Relaxed structures from a DFT study of Sc on Al's site in InAl3P4 (P-43m)

They can include metastable forms and reference structures, such as a clean host or a free molecule. Learned potentials proposed many of the starting structures, and made any amorphous part.

A periodic cell (Al17In6P24Sc), relaxed in r2SCAN:
48
Lattice="-5.5794 -5.5794 5.5794 -5.5794 5.5794 5.5794 -5.5794 0 -11.1589" pbc="T T T"
P -7.147 1.368 -6.96
Al -8.328 -2.798 -5.596
In -5.564 -0.017 -5.579
Al -8.415 2.779 -5.56
P -9.597 -4.208 -4.194
P -7.021 -1.456 -4.118
P -9.722 1.449 -4.103
Sc -11.161 -2.778 -2.785
Al -8.322 0.037 -2.79
Al -2.791 -0.006 -2.79
Al -11.164 2.792 -2.789
P -7.021 -4.132 -1.453
P -4.123 -1.456 -1.454
P -12.602 1.448 -1.472
P -7.005 1.484 -1.459
P -9.692 4.121 -1.47
P -9.574 -1.377 -1.378
Al -8.319 -2.791 0.03
In -11.151 0.011 0.006
In -5.588 -0.007 -0.006
Al -8.364 2.796 -0.007
P -9.687 -4.131 1.445
P -12.596 -1.485 1.429
P -1.469 -1.454 1.467
P -7.023 -1.443 1.483
P -4.142 1.444 1.455
P -9.698 1.47 1.455
P -7.035 4.127 1.453
Al -11.14 -2.79 2.765
Al -5.604 -2.792 2.813
Al -13.899 -0.034 2.781
Al -8.371 0.013 2.789
Al -2.842 -0.035 2.799
Al -11.153 2.789 2.796
Al -5.589 2.788 2.784
P -7.056 -4.13 4.137
P -4.147 -1.488 4.147
P -9.716 -1.447 4.096
P -7.043 1.467 4.125
P -4.139 4.12 4.118
Al -8.421 -2.79 5.555
In -11.152 -0.007 5.579
In -5.586 0.01 5.571
Al -8.376 2.794 5.587
In -5.595 5.564 5.574
P -7.162 -1.375 6.959
P -9.738 1.483 7.038
Al -8.42 0.036 8.367

A periodic cell (Al17In6P24Sc, charge +2), relaxed in r2SCAN with forces of up to 0.15 eV/Å left:
48
Lattice="-5.5794 -5.5794 5.5794 -5.5794 5.5794 5.5794 -5.5794 0 -11.1589" pbc="T T T"
P -7.079 -1.476 -9.62
P -9.71 4.129 -7.013
P -7.292 1.272 -6.841
In -5.474 0.019 -5.64
Al -8.336 -2.701 -5.488
Al -8.509 2.747 -5.473
P -6.871 -1.439 -4.166
P -9.792 1.398 -4.044
P -9.584 -3.557 -3.533
Al -8.22 0.03 -2.908
Al -2.795 -0.007 -2.837
Al -11.183 2.778 -2.724
Sc -11.682 -2.517 -2.492
P -9.357 -1.743 -1.746
P -4.075 -1.474 -1.492
P -6.987 1.457 -1.502
P -9.651 4.129 -1.508
P -12.662 1.439 -1.409
In -11.139 -0.06 -0.056
In -5.56 -0.03 -0.058
Al -8.315 2.79 -0.057
Al -8.186 -2.882 0.021
P -9.64 1.393 1.348
P -9.664 -4.093 1.406
P -12.656 -1.447 1.407
P -7.003 -1.432 1.446
P -7.025 4.126 1.428
P -4.163 1.428 1.45
Al -11.16 -2.778 2.723
Al -11.07 2.746 2.748
Al -5.618 -2.786 2.796
Al -2.917 -0.056 2.821
Al -8.344 -0.008 2.768
Al -5.615 2.78 2.77
Al -13.879 0.081 2.863
P -9.708 -1.478 4.038
P -7.089 -4.095 4.118
P -12.439 1.409 4.146
P -7.044 1.463 4.113
P -4.179 -1.526 4.175
In -5.832 5.406 5.434
Al -8.484 -2.804 5.541
In -11.061 -0.076 5.593
In -5.608 -0.001 5.558
Al -8.377 2.772 5.577
P -7.297 -1.298 6.879
P -9.763 1.509 7.035
Al -8.476 0.095 8.362

A periodic cell (Al17In6P24Sc, charge -2), relaxed in r2SCAN:
48
Lattice="-5.5794 -5.5794 5.5794 -5.5794 5.5794 5.5794 -5.5794 0 -11.1589" pbc="T T T"
P -9.722 -1.502 -7
P -7.179 1.357 -6.945
Al -8.317 -2.807 -5.579
In -5.559 -0.017 -5.593
Al -8.426 2.78 -5.57
In -11.153 -5.555 -5.546
P -9.574 -4.185 -4.161
P -7.009 -1.455 -4.118
P -9.723 1.445 -4.098
Sc -11.223 -2.783 -2.793
Al -8.317 0.019 -2.788
Al -2.791 -0.002 -2.791
Al -11.17 2.784 -2.793
P -4.117 -1.456 -1.454
P -12.601 1.443 -1.472
P -7.008 1.485 -1.459
P -9.684 4.125 -1.483
P -7.009 -4.134 -1.449
P -9.556 -1.413 -1.409
Al -8.305 -2.781 0.026
In -11.136 -0.037 -0.034
In -5.588 -0.006 -0.007
Al -8.366 2.805 -0.011
P -9.682 -4.125 1.441
P -12.598 -1.496 1.417
P -9.706 1.464 1.441
P -7.02 -1.434 1.492
P -1.47 -1.445 1.471
P -4.143 1.447 1.456
P -7.041 4.13 1.452
Al -11.145 -2.784 2.765
Al -5.607 -2.793 2.821
Al -13.877 -0.038 2.775
Al -8.374 0.026 2.784
Al -2.846 -0.031 2.803
Al -11.147 2.792 2.795
Al -5.589 2.785 2.786
P -7.058 -4.131 4.143
P -9.72 -1.444 4.086
P -7.042 1.467 4.125
P -4.149 4.128 4.12
Al -8.421 -2.798 5.557
In -11.143 -0.008 5.582
In -5.586 0.002 5.587
Al -8.365 2.79 5.594
P -7.202 -1.354 6.946
P -9.744 1.499 7.04
Al -8.423 0.05 8.371

A periodic cell (Al17In6P24Sc, charge -2, atomic moments summing to 0.5 μB), relaxed in r2SCAN:
48
Lattice="-5.5794 -5.5794 5.5794 -5.5794 5.5794 5.5794 -5.5794 0 -11.1589" pbc="T T T"
P -7.043 -1.445 -9.686
P -9.707 -1.498 -7.009
P -7.186 1.371 -6.941
In -11.162 -5.566 -5.564
Al -8.308 -2.808 -5.593
In -5.563 0.006 -5.598
Al -8.434 2.778 -5.556
P -9.587 -4.175 -4.194
P -7.008 -1.456 -4.123
P -9.729 1.436 -4.095
Sc -11.186 -2.787 -2.764
Al -8.327 0.019 -2.79
Al -2.792 -0.006 -2.788
Al -11.162 2.78 -2.787
P -4.12 -1.457 -1.451
P -12.596 1.433 -1.48
P -7.012 1.486 -1.462
P -9.69 4.132 -1.478
P -7.014 -4.133 -1.448
P -9.554 -1.395 -1.372
Al -8.309 -2.791 0.034
In -11.139 -0.012 -0.01
In -5.593 -0.006 -0.009
Al -8.373 2.799 -0.014
P -9.685 -4.126 1.446
P -12.61 -1.483 1.424
P -7.042 4.13 1.448
P -7.013 -1.441 1.497
P -4.15 1.449 1.451
P -9.698 1.471 1.454
Al -11.151 -2.786 2.758
Al -5.595 -2.791 2.819
Al -13.905 -0.012 2.771
Al -8.367 0.022 2.791
Al -2.843 -0.027 2.797
Al -11.149 2.786 2.795
Al -5.598 2.791 2.784
P -7.058 -4.127 4.134
P -9.725 -1.444 4.08
P -7.039 1.47 4.131
P -4.149 4.12 4.122
Al -8.429 -2.791 5.545
In -11.142 -0.006 5.58
In -5.583 -0.015 5.58
Al -8.365 2.8 5.593
P -7.179 -1.389 6.94
P -9.729 1.484 7.041
Al -8.41 0.017 8.364

A periodic cell (Al17In6P24Sc, charge -1, atomic moments summing to 0.3 μB), relaxed in r2SCAN:
48
Lattice="-5.5794 -5.5794 5.5794 -5.5794 5.5794 5.5794 -5.5794 0 -11.1589" pbc="T T T"
In -5.583 -0.001 -11.145
P -9.722 -1.498 -7.004
P -7.169 1.361 -6.956
Al -8.322 -2.805 -5.584
In -5.567 -0.013 -5.588
Al -8.419 2.778 -5.569
P -9.583 -4.2 -4.181
P -7.015 -1.456 -4.116
P -9.72 1.447 -4.101
Sc -11.185 -2.78 -2.785
Al -8.321 0.028 -2.787
Al -2.791 -0.003 -2.791
Al -11.164 2.787 -2.79
P -7.017 -4.134 -1.451
P -4.121 -1.453 -1.453
P -12.601 1.445 -1.474
P -7.007 1.488 -1.459
P -9.688 4.124 -1.475
P -9.56 -1.389 -1.39
Al -8.313 -2.785 0.025
In -11.141 -0.009 -0.015
In -5.592 -0.005 -0.005
Al -8.367 2.798 -0.008
P -9.684 -4.127 1.441
P -12.596 -1.489 1.42
P -1.471 -1.451 1.469
P -7.022 -1.44 1.491
P -4.144 1.445 1.453
P -9.703 1.47 1.453
P -7.037 4.13 1.452
Al -11.143 -2.787 2.762
Al -5.604 -2.792 2.818
Al -13.891 -0.034 2.775
Al -8.371 0.023 2.789
Al -2.847 -0.036 2.802
Al -11.152 2.79 2.798
Al -5.589 2.788 2.783
P -7.058 -4.131 4.14
P -9.719 -1.444 4.088
P -7.037 1.467 4.126
P -4.145 4.122 4.117
Al -8.424 -2.79 5.554
In -11.146 -0.005 5.58
In -5.585 -0.002 5.585
Al -8.371 2.794 5.589
P -7.185 -1.369 6.952
P -9.739 1.49 7.039
Al -8.42 0.036 8.368

A periodic cell (Al35In12P48Sc), relaxed in r2SCAN:
96
Lattice="5.5794 11.1589 5.5794 5.5794 5.5794 -11.1589 -5.5794 11.1589 -5.5794" pbc="T T T"
Al 0 13.949 -13.948
P 4.107 12.617 -12.621
P 1.456 15.287 -12.615
Al 2.788 13.95 -11.159
In -0.005 16.735 -11.148
Al 2.831 19.533 -11.131
P 4.022 9.767 -9.771
P 1.44 12.637 -9.711
P -1.463 15.279 -9.702
P 4.131 15.28 -9.708
P 1.463 18.197 -9.705
P 7.042 18.189 -9.694
P 4.147 20.867 -9.687
Sc 5.584 8.348 -8.364
Al 2.75 11.18 -8.377
Al 5.581 13.941 -8.372
Al 0 13.96 -8.381
Al 2.792 16.73 -8.374
Al 5.581 19.522 -8.369
Al 2.79 22.311 -8.366
Al 8.364 22.307 -8.371
P -1.435 12.614 -7.067
P 3.993 6.957 -6.967
P 1.447 9.703 -7.034
P 7.146 9.776 -6.965
P 4.114 12.612 -7.045
P 1.456 15.282 -7.041
P 7.031 15.277 -7.035
P 4.118 18.192 -7.046
P 9.694 18.196 -7.038
P 1.452 20.859 -7.035
P 7.014 20.861 -7.048
P 4.114 23.781 -7.04
In -0.008 5.583 -5.576
Al -2.785 8.363 -5.579
In -0.002 11.164 -5.581
In 5.579 11.175 -5.571
Al -2.745 13.944 -5.61
Al 2.786 13.944 -5.584
Al 8.37 13.949 -5.579
In 0.01 16.744 -5.586
In 5.569 16.734 -5.585
Al 2.793 19.525 -5.585
Al 8.332 19.527 -5.603
In 5.575 22.324 -5.585
Al 2.743 8.361 -5.547
P -4 12.537 -4.196
P 1.436 7.022 -4.093
P -1.427 9.678 -4.131
P 4.124 9.696 -4.134
P 1.464 12.609 -4.122
P 7.039 12.621 -4.111
P -1.44 15.286 -4.131
P 4.12 15.273 -4.129
P 9.703 15.285 -4.124
P 1.468 18.193 -4.126
P 7.026 18.186 -4.126
P 4.128 20.858 -4.132
Al 0 2.786 -2.787
Al 2.787 5.569 -2.785
Al -0.002 8.357 -2.777
Al 5.58 8.366 -2.794
Al -2.744 11.12 -2.792
Al 2.786 11.14 -2.791
Al 0.007 13.944 -2.792
Al 5.562 13.934 -2.787
Al 2.789 16.727 -2.792
Al 8.318 16.693 -2.788
Al -2.74 16.765 -2.784
Al 0.025 19.538 -2.796
Al 5.577 19.524 -2.791
Al 2.798 22.314 -2.797
P 4.121 7.034 -1.463
P 1.455 9.692 -1.451
P -1.45 12.614 -1.458
P 4.105 12.606 -1.462
P 1.455 15.278 -1.452
P -1.427 18.227 -1.457
P 4.117 18.191 -1.464
P 1.471 20.863 -1.46
P 1.454 4.117 -1.447
P 6.999 15.254 -1.445
In 0 5.595 -0.009
Al 2.796 8.365 0.002
In 0.009 11.16 0.001
In 5.577 11.163 -0.006
Al 2.787 13.942 0.003
Al 8.361 13.944 0.003
In 0.004 16.744 0
In 0.001 22.311 -0.014
P 1.468 7.03 1.461
P 4.135 9.7 1.453
P 7.034 12.61 1.46
P 4.122 15.276 1.456
P 1.461 18.198 1.461
Al 2.793 11.146 2.79

A periodic cell (Al35In12P48Sc, charge -1, atomic moments summing to 0.3 μB), relaxed in r2SCAN:
96
Lattice="5.5794 11.1589 5.5794 5.5794 5.5794 -11.1589 -5.5794 11.1589 -5.5794" pbc="T T T"
Al -0.001 13.951 -13.949
P 4.115 12.619 -12.621
P 1.462 15.285 -12.621
In 0.001 11.161 -11.162
Al 2.791 13.948 -11.162
In -0.008 16.72 -11.154
Al 2.832 19.533 -11.132
P 3.994 9.791 -9.781
P 1.435 12.647 -9.713
P -1.471 15.28 -9.69
P 4.131 15.279 -9.707
P 1.462 18.194 -9.71
P 7.041 18.188 -9.695
P 4.146 20.868 -9.683
Sc 5.573 8.399 -8.365
Al -2.776 11.159 -8.381
Al 2.744 11.191 -8.378
Al 5.583 13.937 -8.374
Al -0.007 13.957 -8.38
Al 2.793 16.732 -8.379
Al 0.002 19.521 -8.378
Al 5.582 19.522 -8.37
Al 2.792 22.316 -8.367
P -1.432 12.613 -7.061
P 7.019 20.86 -7.055
P 4.012 6.955 -6.969
P 1.454 9.7 -7.041
P 7.168 9.788 -6.963
P 4.12 12.611 -7.04
P 1.463 15.278 -7.05
P 7.036 15.276 -7.038
P 4.122 18.191 -7.044
P 9.702 18.187 -7.027
P 1.456 20.858 -7.04
P 4.116 23.784 -7.034
In -0.008 5.581 -5.571
Al 2.75 8.349 -5.552
Al -2.784 8.369 -5.577
In -5.56 11.137 -5.578
In 0.001 11.154 -5.581
In 5.59 11.162 -5.565
Al -2.754 13.927 -5.596
Al 2.789 13.942 -5.584
Al 8.374 13.949 -5.573
In 0.012 16.73 -5.585
In 5.576 16.73 -5.578
Al 2.795 19.523 -5.583
Al 8.334 19.525 -5.601
P -4.025 12.544 -4.183
P 1.436 7.025 -4.09
P -1.433 9.687 -4.126
P 4.118 9.695 -4.13
P 1.464 12.61 -4.124
P 7.038 12.627 -4.108
P -1.445 15.282 -4.128
P 4.117 15.274 -4.126
P 9.699 15.286 -4.119
P 1.466 18.189 -4.132
P 7.028 18.186 -4.123
P 4.127 20.86 -4.132
Al 0 2.781 -2.782
Al 2.785 5.57 -2.782
Al -0.003 8.359 -2.782
Al -2.76 11.129 -2.803
Al 2.787 11.141 -2.795
Al 0.008 13.942 -2.795
Al 5.563 13.936 -2.786
Al 2.791 16.73 -2.794
Al 8.335 16.701 -2.781
Al -2.736 16.766 -2.789
Al 0.031 19.535 -2.801
Al 5.578 19.522 -2.794
P 4.126 7.033 -1.46
P 1.459 9.691 -1.455
P -1.45 12.613 -1.461
P 4.106 12.607 -1.461
P 1.458 15.28 -1.456
P -1.424 18.23 -1.458
P 4.117 18.194 -1.461
P 1.483 20.859 -1.478
P 1.463 4.112 -1.449
P 7 15.26 -1.448
In 0.003 5.582 -0.01
Al 2.798 8.364 0.002
In 0.01 11.155 -0.002
In 5.58 11.158 -0.004
Al 2.787 13.943 0.006
Al 8.359 13.948 0.006
In 0.007 16.744 0.003
P 1.469 7.031 1.457
P 4.134 9.7 1.456
P 7.032 12.611 1.459
P 4.122 15.276 1.462
P 1.462 18.202 1.462
Al 2.798 11.149 2.791
Al 2.788 16.731 2.788

A periodic cell (Al17In6P24Sc), relaxed in HSE06 with forces of up to 0.10 eV/Å left:
48
Lattice="-5.5794 -5.5794 5.5794 -5.5794 5.5794 5.5794 -5.5794 0 -11.1589" pbc="T T T"
P -9.726 -1.484 -7.009
P -7.143 1.377 -6.973
Al -8.332 -2.803 -5.596
In -5.575 -0.015 -5.574
Al -8.409 2.778 -5.558
P -9.607 -4.196 -4.18
P -7.027 -1.465 -4.114
P -9.722 1.446 -4.107
Sc -11.166 -2.78 -2.784
Al -5.575 -2.79 -2.778
Al -8.322 0.038 -2.788
Al -2.791 -0.005 -2.79
Al -11.159 2.793 -2.791
P -7.03 -4.132 -1.456
P -12.598 1.45 -1.475
P -7.001 1.483 -1.457
P -9.698 4.126 -1.462
P -4.124 -1.454 -1.45
P -9.583 -1.388 -1.395
Al -8.323 -2.787 0.027
In -11.147 0.01 0.001
In -5.584 -0.004 0
Al -8.367 2.792 -0.008
P -9.686 -4.132 1.442
P -12.591 -1.482 1.431
P -7.038 4.128 1.447
P -1.462 -1.453 1.463
P -7.022 -1.446 1.485
P -4.133 1.45 1.457
P -9.703 1.47 1.459
Al -11.139 -2.793 2.764
Al -5.601 -2.791 2.816
Al -13.906 -0.035 2.779
Al -8.37 0.015 2.79
Al -2.838 -0.037 2.797
Al -5.59 2.79 2.777
P -7.053 -4.132 4.137
P -9.718 -1.446 4.093
P -7.042 1.473 4.122
P -4.135 4.112 4.114
Al -8.417 -2.788 5.552
In -11.154 -0.004 5.577
In -5.594 0.009 5.572
Al -8.376 2.794 5.59
In -5.585 5.564 5.571
P -7.158 -1.387 6.971
P -9.738 1.482 7.04
Al -8.418 0.035 8.369

A periodic cell (Al17In6P24Sc, charge -1, net moment 1 μB), relaxed in HSE06:
48
Lattice="-5.5794 -5.5794 5.5794 -5.5794 5.5794 5.5794 -5.5794 0 -11.1589" pbc="T T T"
P -9.724 -1.493 -7.004
P -7.162 1.369 -6.966
Al -8.33 -2.805 -5.58
In -11.166 -0.005 -5.568
In -5.58 -0.016 -5.585
Al -8.412 2.78 -5.573
In -11.149 5.578 -5.566
P -9.59 -4.189 -4.169
P -7.019 -1.466 -4.109
P -9.719 1.451 -4.104
Sc -11.19 -2.78 -2.787
Al -8.328 0.024 -2.788
Al -2.791 -0.003 -2.791
Al -11.163 2.789 -2.791
P -7.026 -4.128 -1.456
P -12.598 1.451 -1.471
P -7.008 1.487 -1.461
P -9.694 4.128 -1.468
P -4.121 -1.452 -1.446
P -9.567 -1.4 -1.4
Al -8.32 -2.782 0.026
In -11.143 -0.017 -0.021
In -5.588 0.003 -0.002
Al -8.37 2.796 -0.009
P -9.689 -4.134 1.439
P -12.595 -1.49 1.425
P -9.711 1.467 1.449
P -7.038 4.132 1.445
P -7.02 -1.439 1.49
P -1.464 -1.448 1.464
P -4.136 1.451 1.457
Al -11.141 -2.789 2.763
Al -5.602 -2.791 2.818
Al -13.898 -0.034 2.774
Al -8.371 0.027 2.788
Al -2.84 -0.035 2.802
Al -11.149 2.789 2.802
Al -5.591 2.79 2.779
P -7.051 -4.137 4.139
P -9.718 -1.443 4.089
P -7.032 1.466 4.126
P -4.141 4.118 4.11
Al -8.417 -2.79 5.553
In -11.149 0.003 5.575
Al -8.367 2.791 5.591
P -7.182 -1.377 6.959
P -9.737 1.488 7.041
Al -8.411 0.035 8.369

A periodic cell (Al17In6P24Sc, charge +2), relaxed in HSE06 with forces of up to 0.12 eV/Å left:
48
Lattice="-5.5794 -5.5794 5.5794 -5.5794 5.5794 5.5794 -5.5794 0 -11.1589" pbc="T T T"
P -7.077 -1.477 -9.617
P -9.709 4.123 -7.019
P -7.297 1.274 -6.833
In -5.467 0.039 -5.641
Al -8.315 -2.667 -5.485
Al -8.515 2.747 -5.473
P -6.843 -1.418 -4.169
P -9.79 1.396 -4.04
P -9.499 -3.531 -3.51
Al -8.228 0.007 -2.903
Al -2.801 0 -2.837
Al -11.168 2.786 -2.725
Sc -11.663 -2.617 -2.606
P -9.364 -1.833 -1.832
P -4.08 -1.468 -1.484
P -6.997 1.442 -1.497
P -9.65 4.143 -1.505
P -12.67 1.462 -1.415
In -5.56 -0.025 -0.052
Al -8.318 2.795 -0.063
Al -8.196 -2.881 0.003
In -11.227 0.018 0.022
P -9.663 -4.086 1.411
P -12.666 -1.457 1.425
P -7.009 -1.43 1.434
P -9.629 1.397 1.358
P -7.03 4.123 1.433
P -4.161 1.429 1.45
Al -11.163 -2.788 2.734
Al -5.62 -2.775 2.792
Al -2.923 -0.057 2.827
Al -8.345 -0.019 2.776
Al -11.066 2.75 2.756
Al -5.612 2.775 2.765
Al -13.854 0.08 2.89
P -9.719 -1.478 4.045
P -7.086 -4.091 4.116
P -7.047 1.464 4.113
P -4.183 -1.522 4.184
P -12.414 1.403 4.168
In -5.867 5.359 5.387
Al -8.486 -2.8 5.54
In -11.057 -0.082 5.615
In -5.606 0.015 5.557
Al -8.382 2.772 5.583
P -7.305 -1.274 6.869
P -9.764 1.512 7.041
Al -8.481 0.097 8.368

A periodic cell (Al17In6P24Sc, charge -2), relaxed in HSE06:
48
Lattice="-5.5794 -5.5794 5.5794 -5.5794 5.5794 5.5794 -5.5794 0 -11.1589" pbc="T T T"
P -7.039 -1.445 -9.691
P -9.71 -1.492 -7.013
P -7.175 1.381 -6.951
In -11.157 -5.57 -5.568
Al -8.321 -2.805 -5.589
In -5.572 0.003 -5.592
Al -8.424 2.78 -5.561
P -9.592 -4.173 -4.187
P -7.012 -1.466 -4.116
P -9.726 1.44 -4.101
Sc -11.182 -2.792 -2.769
Al -8.334 0.016 -2.791
Al -2.791 -0.009 -2.791
Al -11.163 2.776 -2.79
P -7.022 -4.126 -1.454
P -12.597 1.441 -1.474
P -7.014 1.484 -1.463
P -9.7 4.128 -1.471
P -4.119 -1.451 -1.443
P -9.564 -1.405 -1.383
Al -8.32 -2.79 0.031
In -11.143 -0.015 -0.014
In -5.594 -0.001 -0.004
Al -8.375 2.797 -0.014
P -9.69 -4.129 1.45
P -12.61 -1.479 1.43
P -7.037 4.131 1.443
P -7.017 -1.442 1.495
P -9.705 1.469 1.451
P -4.141 1.454 1.452
Al -11.152 -2.785 2.76
Al -5.595 -2.789 2.818
Al -13.915 -0.013 2.777
Al -8.368 0.025 2.79
Al -2.835 -0.024 2.797
Al -11.144 2.789 2.799
Al -5.595 2.792 2.781
P -7.054 -4.133 4.132
P -9.722 -1.445 4.082
P -7.033 1.469 4.129
P -4.143 4.117 4.116
Al -8.418 -2.79 5.547
In -11.144 0 5.575
In -5.583 -0.017 5.584
Al -8.362 2.797 5.594
P -7.17 -1.397 6.952
P -9.729 1.483 7.042
Al -8.402 0.018 8.365

A periodic cell (Al17In6P24Sc), relaxed in DD-RSH-CAM:
48
Lattice="-5.5794 -5.5794 5.5794 -5.5794 5.5794 5.5794 -5.5794 0 -11.1589" pbc="T T T"
P -9.724 -1.488 -7.01
P -7.148 1.379 -6.974
Al -8.33 -2.803 -5.597
In -5.575 -0.016 -5.574
Al -8.411 2.778 -5.557
P -9.603 -4.195 -4.179
P -7.03 -1.467 -4.112
P -9.721 1.447 -4.104
Sc -11.165 -2.78 -2.784
Al -5.575 -2.79 -2.777
Al -8.32 0.038 -2.788
Al -2.791 -0.005 -2.789
Al -11.159 2.793 -2.791
P -7.032 -4.131 -1.458
P -4.121 -1.456 -1.452
P -12.6 1.452 -1.478
P -7.002 1.486 -1.458
P -9.695 4.124 -1.465
P -9.579 -1.39 -1.396
Al -8.321 -2.787 0.028
In -11.147 0.011 0.002
In -5.584 -0.005 0
Al -8.367 2.792 -0.007
P -9.684 -4.131 1.443
P -12.593 -1.484 1.432
P -7.04 4.126 1.45
P -1.464 -1.454 1.465
P -7.024 -1.447 1.488
P -9.701 1.473 1.461
P -4.131 1.451 1.459
Al -11.138 -2.793 2.763
Al -5.602 -2.792 2.817
Al -13.904 -0.036 2.779
Al -8.37 0.015 2.79
Al -2.84 -0.038 2.798
Al -5.59 2.79 2.777
P -7.056 -4.13 4.136
P -9.716 -1.448 4.09
P -7.043 1.476 4.12
P -4.132 4.109 4.111
Al -8.419 -2.787 5.551
In -11.153 -0.004 5.576
In -5.594 0.009 5.572
Al -8.376 2.795 5.59
In -5.584 5.564 5.571
P -7.162 -1.388 6.973
P -9.737 1.485 7.041
Al -8.419 0.036 8.368

A periodic cell (Al17In6P24Sc, charge -1, net moment 1 μB), relaxed in DD-RSH-CAM:
48
Lattice="-5.5794 -5.5794 5.5794 -5.5794 5.5794 5.5794 -5.5794 0 -11.1589" pbc="T T T"
In -5.574 -0.001 -11.146
P -9.723 -1.495 -7.008
P -7.16 1.375 -6.97
Al -8.329 -2.802 -5.583
In -11.166 -0.003 -5.569
In -5.577 -0.017 -5.585
Al -8.414 2.781 -5.571
P -9.587 -4.187 -4.167
P -7.022 -1.467 -4.108
P -9.718 1.452 -4.101
Sc -11.185 -2.782 -2.788
Al -8.326 0.026 -2.788
Al -2.792 -0.002 -2.791
Al -11.164 2.789 -2.792
P -7.028 -4.125 -1.458
P -12.6 1.452 -1.472
P -7.009 1.488 -1.462
P -9.693 4.124 -1.472
P -4.117 -1.455 -1.449
P -9.567 -1.404 -1.403
Al -8.319 -2.784 0.028
In -11.145 -0.016 -0.018
In -5.587 0.002 -0.003
Al -8.369 2.798 -0.009
P -9.689 -4.13 1.442
P -12.597 -1.493 1.428
P -9.709 1.469 1.449
P -7.04 4.13 1.449
P -7.022 -1.439 1.491
P -1.466 -1.45 1.466
P -4.134 1.453 1.46
Al -11.141 -2.789 2.766
Al -5.603 -2.792 2.816
Al -13.897 -0.036 2.777
Al -8.372 0.027 2.787
Al -2.84 -0.035 2.802
Al -11.149 2.79 2.801
Al -5.591 2.789 2.78
P -7.053 -4.134 4.137
P -9.715 -1.445 4.088
P -7.035 1.467 4.125
P -4.14 4.117 4.109
Al -8.418 -2.792 5.553
In -11.151 0.001 5.575
Al -8.367 2.79 5.591
P -7.18 -1.383 6.965
P -9.736 1.489 7.042
Al -8.413 0.037 8.37

A periodic cell (Al17In6P24Sc, charge +2), relaxed in DD-RSH-CAM:
48
Lattice="-5.5794 -5.5794 5.5794 -5.5794 5.5794 5.5794 -5.5794 0 -11.1589" pbc="T T T"
P -7.078 -1.474 -9.61
P -9.707 4.127 -7.015
P -7.303 1.276 -6.829
In -5.466 0.036 -5.642
Al -8.315 -2.676 -5.49
Al -8.516 2.751 -5.469
P -6.85 -1.425 -4.168
P -9.79 1.4 -4.036
P -9.506 -3.552 -3.529
Al -8.229 0.009 -2.905
Al -2.797 0 -2.834
Al -11.171 2.787 -2.724
Sc -11.666 -2.622 -2.607
P -9.369 -1.826 -1.827
P -4.075 -1.472 -1.487
P -6.999 1.444 -1.5
P -9.646 4.137 -1.508
P -12.667 1.461 -1.416
In -5.558 -0.026 -0.053
Al -8.317 2.793 -0.061
Al -8.198 -2.88 0.004
In -11.209 -0.005 0.001
P -9.659 -4.086 1.414
P -12.664 -1.46 1.425
P -7.013 -1.43 1.436
P -9.631 1.396 1.356
P -7.032 4.122 1.434
P -4.161 1.435 1.456
Al -11.163 -2.789 2.732
Al -5.624 -2.775 2.792
Al -2.924 -0.055 2.829
Al -8.346 -0.015 2.774
Al -11.066 2.749 2.754
Al -5.614 2.781 2.771
Al -13.853 0.076 2.884
P -9.717 -1.48 4.04
P -7.089 -4.086 4.118
P -7.049 1.466 4.112
P -4.182 -1.528 4.18
P -12.421 1.407 4.162
In -5.849 5.384 5.411
Al -8.488 -2.798 5.541
In -11.056 -0.081 5.613
In -5.606 0.011 5.558
Al -8.377 2.776 5.584
P -7.311 -1.274 6.874
P -9.762 1.519 7.044
Al -8.481 0.102 8.371

A periodic cell (Al17In6P24Sc, charge -2, net moment 2 μB), relaxed in DD-RSH-CAM:
48
Lattice="-5.5794 -5.5794 5.5794 -5.5794 5.5794 5.5794 -5.5794 0 -11.1589" pbc="T T T"
P -7.041 -1.447 -9.689
P -9.71 -1.494 -7.017
P -7.174 1.387 -6.955
In -11.16 -5.571 -5.568
Al -8.32 -2.802 -5.593
In -5.57 0.003 -5.592
Al -8.426 2.781 -5.559
P -9.588 -4.171 -4.185
P -7.014 -1.466 -4.115
P -9.725 1.442 -4.098
Sc -11.178 -2.793 -2.772
Al -8.332 0.017 -2.791
Al -2.791 -0.007 -2.791
Al -11.164 2.777 -2.79
P -7.024 -4.123 -1.457
P -12.599 1.442 -1.475
P -7.015 1.485 -1.464
P -9.699 4.125 -1.474
P -4.116 -1.454 -1.447
P -9.563 -1.408 -1.387
Al -8.32 -2.792 0.033
In -11.144 -0.013 -0.012
In -5.592 -0.001 -0.004
Al -8.374 2.798 -0.014
P -12.612 -1.482 1.433
P -7.039 4.129 1.446
P -9.69 -4.126 1.452
P -7.02 -1.443 1.496
P -9.703 1.471 1.452
P -4.138 1.456 1.456
Al -11.152 -2.785 2.762
Al -5.596 -2.79 2.815
Al -13.914 -0.016 2.779
Al -8.368 0.025 2.79
Al -2.835 -0.025 2.796
Al -11.144 2.79 2.799
Al -5.596 2.791 2.782
P -7.056 -4.13 4.13
P -9.719 -1.446 4.081
P -7.035 1.47 4.128
P -4.142 4.116 4.115
Al -8.419 -2.791 5.547
In -11.145 0 5.575
In -5.583 -0.016 5.583
Al -8.363 2.796 5.594
P -7.17 -1.402 6.958
P -9.728 1.484 7.043
Al -8.405 0.02 8.366
